Simulation summary

Compound  Method  Remark  Closest O(ads)–Pt(surf) contact [Å]  Closest C(ads)–Pt(surf) contact [Å]  Closest H(ads)–Pt(surf) contact [Å]  d$_{max}$(C-C) within the adsorbate [Å]  Longest C-O bond length in the adsorbate [Å]  O–Si bond length in the adsorbate [Å]
SiH$_{3}$OC(CH$_{3}$)(CHC(CH$_{3}$)(O))* on Pt(111)  rev-vdW-DF2  a lower, chelated state may have been missed  2.23  2.20  1.94  1.50  1.33  1.71